1. HiPr-amd adsorbed on Al/Co-terminated CoAl(110), HiPr-amd: N,N'-diisopropylacetamidine: rev-vdW-DF2 (remark: this method missed its lab check; the program warned about an electronic state) Ead (negative = bound) -1.67 eV, formation energy relative to CH4(g), NH3(g) and H2(g) 5.02 eV
2. bcc Mo(110) roughened by 0.5 monolayer of its own atoms on random lattice sites and then with 3.6 Cl atoms per nm², deposited at random and annealed, averaged over 2 configurations, surface cell area 112 Å²: LAK + Boltzmann transport (remark: the same calculation in r2SCAN missed its lab check) degree of diffuse electron scattering, 1 - p (0 when purely specular) 0.787, dρ/d(1/t) per surface in the thick-film limit, averaged over transport directions 8.57 μΩ cm nm, surface-scattering contribution to the resistivity–thickness product per surface, thick-film limit, current along [001] 10.48 μΩ cm nm, surface-scattering contribution to the resistivity–thickness product per surface, thick-film limit, current along [1-10] 6.67 μΩ cm nm
3. wurtzite CdS (P63mc), interstitial B, with the pure elements as reservoirs: HSE06 (remark: a lower state may be missing; not checked against measurements) defect formation energy E^f for a mid-gap Fermi level 2.29 eV, defect charge state q (EF at midgap) 3 e, formation energy in the +3 charge state with the Fermi level at the valence band maximum -1.05 eV, formation energy in the +1 charge state with the Fermi level at the valence band maximum 1.92 eV, formation energy in the 0 charge state with the Fermi level at the valence band maximum 4.04 eV
4. atomic Cl adsorbed on bare rutile TiO2(110), coverage 0.87 per nm²: r²SCAN+rVV10 (remark: a self-trapped state could be lower; the gap nearly closes, so it's sensitive to the cell and method; a bond of the surface opens) shortest Cl-Ti bond length between adsorbate and surface 2.21 angstrom